First-principles data

a Ge vacancy near the interface of SiO2 on Si0.75Ge0.25(001) strained to Si, 4.7 Å into the Si0.75Ge0.25 from interface 2, at a site bonded to 1 Ge + 3 Si by DFT-HSE06 (remark: one site in one model; a nearby site is lower; a lower state of another sort isn't counted; the defect moves or rebonds away from this site; not converged with the cell's size; this method missed its lab check; includes rebonding) → trap energy E_T − E_v in Si₀.₇₅Ge₀.₂₅ band-edge reference, vertical transition 0 → -1 0.58 eV, structural relaxation energy after vertical charging, q = 0 to q = -1 0.32 eV, trap energy E_T − E_v in Si₀.₇₅Ge₀.₂₅ band-edge reference, vertical transition -1 → 0 0.17 eV, structural relaxation energy after vertical charging, q = -1 to q = 0 0.09 eV, mass-weighted displacement ΔQ between charge states 0 and -1 11.6 amu^½ Å
germanium vacancy near the interface of HfO₂/SiO₂ on Si₀.₇₅Ge₀.₂₅(001) coherently strained to Si, distance into Si₀.₇₅Ge₀.₂₅ from interface 4 of 4.5 Å, interface 4 being the lower (001) face of Si₀.₇₅Ge₀.₂₅ against SiO₂, neighbours 1 Ge + 3 Si by DFT-HSE06 (remark: one site in one model; a nearby site is lower; a lower state of another sort isn't counted; not converged with the cell's size; this method missed its lab check) → trap energy E_T − E_v in Si₀.₇₅Ge₀.₂₅ band-edge reference, vertical transition +1 → 0 0.30 eV, structural relaxation energy after vertical charging, q = +1 to q = 0 0.18 eV, mass-weighted displacement ΔQ between charge states +1 and 0 7.6 amu^½ Å